r2SCAN gives interstitial O at the Frank partial of vacancy type in Si (space group Fd-3m) (Burgers vector 1/3⟨111⟩, line along ⟨110⟩, fault plane (111), core structure: 5/7 ring, with every atom fourfold, one defect per 15.4 Å of line) (remark: this method missed its lab check) a dislocation binding energy for a Fermi level 0.15 eV above the valence band maximum, positive if attractive of 1.42 eV and a dislocation binding energy for a Fermi level 0.54 eV above the valence band maximum, positive if attractive of 1.42 eV. HSE06 on r2SCAN geometries gives interstitial O at the As-core 90° Lomer dislocation in GaAs (space group F-43m) (Burgers vector 1/2⟨110⟩, line along ⟨110⟩, glide plane (001), core structure: 5/7 ring, one defect per 16.0 Å of line) (remark: the same calculation in r2SCAN missed its lab check in Si; may be much too strong, as the cell's other dislocations add to the shear; includes the potential of a charged line, which depends on the cell; the crystal between the cell's cores is strongly sheared) a dislocation binding energy for a Fermi level 0.28 eV above the valence band maximum, positive if attractive of 1.39 eV and a dislocation binding energy for a Fermi level 0.69 eV above the valence band maximum, positive if attractive of 1.65 eV. RPBE on PBEsol geometries gives fluorine interstitial at the 60-degree dislocation with a 1/2⟨110⟩ Burgers vector in Au (space group Fm-3m) (Burgers vector 1/2⟨110⟩, line along ⟨110⟩, glide plane (111), one defect per 8.7 Å of line) (remark: the same calculation in r2SCAN missed its lab check in other metals) an E_b to the dislocation, positive if attractive of 0.83 eV. r2SCAN gives P substituting for B at the B core of a 90° Shockley partial in BAs (space group F-43m) (Burgers vector 1/6⟨112⟩, line along ⟨110⟩, glide plane (111), core structure: glide set, with the double-period reconstruction, one defect per 13.5 Å of line) (remark: this method missed its lab check in Si; includes the potential of a charged line, which depends on the cell) a dislocation binding energy for a Fermi level 0.11 eV above the valence band maximum, positive if attractive of 2.39 eV and a dislocation binding energy for a Fermi level 0.54 eV above the valence band maximum, positive if attractive of 2.39 eV. HSE06 on r2SCAN geometries predicts that Zn interstitial at the Al-core 30° Shockley partial dislocation in AlSb (space group F-43m) (Burgers vector 1/6⟨112⟩, line along ⟨110⟩, glide plane (111), core structure: glide set, with its core atoms paired along the line, one defect per 17.5 Å of line) (remark: the same calculation in r2SCAN missed its lab check in Si) has a segregation energy to the dislocation for charge state 0, sign chosen so that positive means attraction of 0.54 eV and a segregation energy to the dislocation for charge state +2, sign chosen so that positive means attraction of 1.18 eV. HSE06 on r2SCAN geometries gives H replacing N at a screw-type threading dislocation with a c-type Burgers vector in AlN (space group P63mc) (Burgers vector [0001], line along [0001], lowest core structure found, one defect per 10.0 Å of line) (remark: the same calculation in r2SCAN missed its lab check in Si) a binding energy to the dislocation (positive = attractive) for a mid-gap Fermi level, charge state 0 at the core and +2 in the bulk of 4.45 eV, a segregation energy to the dislocation for charge state +2, sign chosen so that positive means attraction of 3.60 eV, a segregation energy to the dislocation for charge state 0, sign chosen so that positive means attraction of 5.16 eV and a segregation energy to the dislocation for charge state -1, sign chosen so that positive means attraction of 6.05 eV. r2SCAN gives interstitial O at the C core of the Lomer edge dislocation in SiC (space group F-43m) (Burgers vector 1/2⟨110⟩, line along ⟨110⟩, glide plane (001), core structure: 5/7 ring, one defect per 12.3 Å of line) (remark: this method missed its lab check in Si; the crystal between the cell's cores is strongly sheared) a segregation energy to the dislocation for charge state 0, sign chosen so that positive means attraction of 4.26 eV. HSE06 on r2SCAN geometries predicts that the Ga vacancy at the P core of the 30° Shockley partial in GaP (space group F-43m) (Burgers vector 1/6⟨112⟩, line along ⟨110⟩, glide plane (111), core structure: glide set, with its core atoms paired along the line, one defect per 15.4 Å of line) (remark: the same calculation in r2SCAN missed its lab check in Si; includes the potential of a charged line, which depends on the cell; a neighbour fills the vacancy at the core or in the bulk) has a dislocation binding energy for a Fermi level 0.36 eV above the valence band maximum, positive if attractive of 1.20 eV and a dislocation binding energy for a Fermi level 1.34 eV above the valence band maximum, positive if attractive of 1.30 eV. r2SCAN predicts that Mg substituting for In at the In core of a 90° Shockley partial in InP (space group F-43m) (Burgers vector 1/6⟨112⟩, line along ⟨110⟩, glide plane (111), core structure: glide set, with the double-period reconstruction, one defect per 16.7 Å of line) (remark: this method missed its lab check in Si; includes the potential of a charged line, which depends on the cell) has a dislocation binding energy for a Fermi level 0.54 eV above the valence band maximum, positive if attractive of 0.57 eV and a dislocation binding energy for a Fermi level 1.03 eV above the valence band maximum, positive if attractive of 0.00 eV. RPBE on PBEsol geometries predicts that Zn on Ta's site at the 1/2⟨111⟩ 71° mixed dislocation in Ta (space group Im-3m) (Burgers vector 1/2⟨111⟩, line along ⟨111⟩, glide plane (110), one defect per 8.5 Å of line) (remark: the same calculation in r2SCAN missed its lab check) has an E_b to the dislocation, positive if attractive of 0.63 eV. r2SCAN predicts that substitutional S on the Te site at a perfect screw dislocation in ZnTe (space group F-43m) (Burgers vector 1/2⟨110⟩, line along ⟨110⟩, lowest core structure found, one defect per 17.3 Å of line) (remark: this method missed its lab check in Si) has a segregation energy to the dislocation for charge state 0, sign chosen so that positive means attraction of 0.28 eV.